Crystal & System & Theory & Remark & Result \\
\hline
amorphous In-Zn mixed oxide with a molar In-to-Zn ratio of 2:1 & O atom (bonded to 4 In; 1.65 Å from the defect) at an O vacancy (charge +2; the missing O was bonded to 4 In; nearest metals In at 2.0 Å, In at 2.1 Å, In at 2.3 Å, In at 2.6 Å and In at 3.4 Å) & HSE06 on r2SCAN geometries & such values missed their lab check; a learned potential made the glass & ¹⁷O quadrupole coupling C_Q (eQV_zz/h) 2.61 MHz \\
wurtzite aluminum nitride & Si–vacancy complex (Si_Al–V_N), most favourable atomic arrangement for each defect charge & r2SCAN & not checked against measurements & relaxation volume ΔV_rel of the 0 charge state -2.1 Å^3; dE_f/dε for biaxial strain in the (001) plane, tension positive, q = 0 260 meV/%; strain coefficient of the formation energy for uniaxial stress along [100], tension positive, charge state q = 0 93 meV/% \\